We ran PBEsol on the (100) surface of Ca4PdIn (C2/c) (8.5 Å film) and found that its mean density of states in a window of roughly ±0.2 eV centred on E<sub>F</sub> is 0.747 states/eV per atom. We ran HISS on a two-dimensional structure of Sn<sub>2</sub>ZrS<sub>4</sub>Se<sub>2</sub> (C2/m) (1 ML) and found that its calculated lowest direct band-gap energy E<sub>dir</sub> is 2.252 eV and its orientationally averaged effective hole mass (harmonic average) is 0.463 m₀. We ran HSE06 on a (110)-oriented Al<sub>2</sub>Cu<sub>2</sub>Co surface (I4mm) (8.4-Å-thick slab) and found that its work function φ is 4.63 eV. We ran r2SCAN+D4 on a (11-20)-oriented BiKTe<sub>2</sub> surface (R-3m) (9.0-Å-thick slab) and found that its E<sub>surf</sub> is 0.34 J/m^2.